First-principles data

Calculations on ZnPt$_{2}$Ir in No. 123 with PET-MAD-S 1.6 (machine-learned potential) yield a cell volume per atom of 14.6 Å³ per atom.